Simulation summary

the As1 Ba1 H1 Mg1 (101) surface (space group P4/nmm, No. 129) (11.9 Å slab) was studied in BEEF-vdW, where its calculated Eg equals 1.5 eV. Within HSE06, a film with its surfaces parallel to the (0001) planes of Mg-Ag-In compound MgAg3In3 (thickness: approx. 11 Å, indexing: ordered cell, substitution: Tl for outermost In) is found to have a calculated Eg of 0.0 eV. The (010) surface plane of Mn-Pt-Ni compound Mn2Pt6Ni (space group Fmmm, No. 69) (11.3 Å slab) was studied in HSE06 (remark: not the ground state), where its calculated Eg equals 0.0 eV. The (001) surface of Ca3InN3 (space group Cmcm) (10.0 Å film) was studied in HSE06, where its calculated Eg equals 1.1 eV.